* Sc6Zn5Si(010) surface (Cmmm), 14.0-Å-thick slab: PBEsol density of states within about 0.2 eV of the Fermi level 0.931 states/eV per atom
* hcp hafnium (P63/mmc): rSCAN density of states within about 0.2 eV of the Fermi level 0.675 states/eV per atom
* Cd4ZnS3Se2(010) surface (Cm), 4.1-Å-thick slab: HSE06 calculated band gap 3.06 eV
* Sc2MnS4 (C2/m), copper substitutional on manganese (CuMn), site fraction 1/4: PBEsol substitution energy 0.93 eV
* Cr2Cu2SbS6 (C2/m): PBEsol longitudinal speed of sound in a polycrystal 4.522 km/s, transverse speed of sound in a polycrystal 2.005 km/s, elastic Debye temperature 245.3 K
* TiMoCu(100) surface (P4/nmm), 7.8-Å-thick slab: HSE06 work function 3.53 eV
* RbNa2NiO2(100) surface (I4/mmm), 6.9-Å-thick slab: HSE06 ionization potential 3.20 eV
* Ba2AuCuAs2(11-20) surface (P-6m2), 4.4-Å-thick slab: vdW-DF-C09 ionization potential 2.85 eV